Calculated properties

With DFT-HSE06, we obtain for CsGaH4 in Pnma, no. 62 a calculated smallest direct gap of 6.103 eV.
With MS-PBEl, we obtain for a (100)-oriented Sr2Cu2ZnO2S2 surface in I4/mmm, no. 139 (6.0 Å film) a calculated smallest direct gap of 0.517 eV.
With DFT-HSE06, we obtain for a (100)-oriented Cd2SeTe surface in P4/nmm, no. 129 (8.3 Å film) a calculated smallest direct gap of 1.711 eV.
With HISS+SOC, we obtain for the (010) surface of CsSnF3 in Pnma (9.0 Å film) a calculated smallest direct gap of 5.281 eV.
With MS-PBEl, we obtain for the (001) surface of Pb4CdS5 in I4/m (8.8 Å film) a calculated smallest direct gap of 1.548 eV.
Calculations on a thin film exposing the (0001) face of LaBr3 (lanthanum bromide) (about 11 Å thick, with Cl for the outermost Br) with HSEsol yield a calculated smallest direct gap of 4.489 eV.
With HISS, we obtain for a (100)-oriented HgP2 surface in Pna21, no. 33 (4.9 Å film) a calculated smallest direct gap of 2.369 eV.
Calculations on the (100) surface of Fr5Br4I in Immm (7.9 Å film) with DFT-HSE06 yield a calculated smallest direct gap of 4.058 eV.
Calculations on the (110) surface of CuGa2AsSe2 in Cmc21 (11.9 Å film) with PBEsol+D3(BJ) yield a calculated smallest direct gap of 0.599 eV.
Calculations on the (101) surface plane of Zn2SiO4 (zinc silicate) in I-42m, no. 121 (12.1 Å film) with DFT (LDA) yield a calculated smallest direct gap of 2.812 eV. When bulk Zn2SiO4 (willemite, R-3) is measured, the band gap is 5.4 eV.
Calculations on a thin film exposing the (110) face of Bi3SbS6 (about 8 Å thick (on the ordered crystal's own axes)) with DFT-HSE06 yield a calculated smallest direct gap of 1.290 eV.
Calculations on a (11-20)-oriented MgZn2N2 surface in P-3m1, no. 164 (6.6 Å film) with DFT-HSE06 yield a calculated smallest direct gap of 1.860 eV.
Calculations on CaZnPH in P63mc with DFT-HSE06 yield a calculated smallest direct gap of 2.812 eV.
With GW (G₀W₀@r2SCAN), we obtain for a two-dimensional (2D) nanosheet of CoI3 in R-3, no. 148 (2 layers) a calculated smallest direct gap of 2.405 eV.
With vdW-DF, we obtain for the (10-11) surface plane of In2Te3 (indium(III) telluride) in R-3c, no. 167 (9.2 Å film) a calculated smallest direct gap of 0.707 eV. When bulk In2Te3 (F-43m) is measured, the smallest direct gap is 1.14 eV (298 K).
Calculations on a (101)-oriented GeSi2 surface in I41/amd, no. 141 (15.2 Å film, hydrogen-capped) with DFT-HSE06 yield a calculated smallest direct gap of 1.468 eV.
With HISS, we obtain for a (100)-oriented Na2ZnSiSe4 surface in I-4, no. 82 (16.6 Å film) a calculated smallest direct gap of 3.682 eV.
With DFT-r2SCAN, we obtain for a (10-11)-oriented CaIr2O6 surface in P-31m, no. 162 (6.6 Å film) (remark: doubtful) a calculated smallest direct gap of 0.306 eV.
With HISS, we obtain for the (100) surface of K2CdSnS4 in I-4 (18.1 Å film) a calculated smallest direct gap of 3.371 eV.
With r2SCAN+D3(BJ), we obtain for a two-dimensional (2D) nanosheet of UO2F2 (uranyl fluoride) in R-3m, no. 166 (4 layers) a calculated smallest direct gap of 2.743 eV.
Calculations on a (010)-oriented MgInBr3 surface in Pnma, no. 62 (3.9 Å film) with DFT-r2SCAN yield a calculated smallest direct gap of 3.965 eV.
With vdW-DF-cx, we obtain for a (001)-oriented ullmannite-type IrSbSe surface (6.2 Å film) a calculated smallest direct gap of 0.395 eV.
With DFT-HSE06, we obtain for the (11-20) surface of CsBrF6 in R-3m (14.4 Å film) a calculated smallest direct gap of 4.781 eV.
Calculations on the (100) surface plane of CsAsF4 (cesium tetrafluoroarsenate(III)) in C2, no. 5 (19.0 Å film) with DFT-r2SCAN yield a calculated smallest direct gap of 5.334 eV.
Calculations on a (100)-oriented MgPbS2 surface in C2/m, no. 12 (14.0 Å film) with DFT-HSE06 yield a calculated smallest direct gap of 2.023 eV.
With DFT-HSE06, we obtain for a thin film exposing the (001) face of CsLiPbSe2 (about 10 Å thick (on the ordered crystal's own axes), with Rb for the outermost Cs) a calculated smallest direct gap of 2.283 eV.
Calculations on KNaC2 in Pnma, no. 62 with SCAN+rVV10 yield a calculated smallest direct gap of 4.558 eV.
With rev-vdW-DF2, we obtain for MgWO4 in C2/c a calculated smallest direct gap of 3.709 eV. As measured, MgWO4 (wolframite, P2/c) has a band gap of 4.06 eV (direct, optical absorption).
Calculations on a thin film exposing the (110) face of CsSnS3 (about 7 Å thick, with Se for the outermost S) with DFT-PBEsol yield a calculated smallest direct gap of 1.895 eV.
With HSE12, we obtain for BaGeO3 in P212121 a calculated smallest direct gap of 6.050 eV.
With sX-LDA, we obtain for a thin film exposing the (100) face of Ba2OHI (about 12 Å thick (on the ordered crystal's own axes), with Ca for the outermost Ba) a calculated smallest direct gap of 3.945 eV.
With DFT (LDA), we obtain for a (100)-oriented K2CdCl4 surface in C2/m, no. 12 (11.5 Å film) a calculated smallest direct gap of 3.652 eV.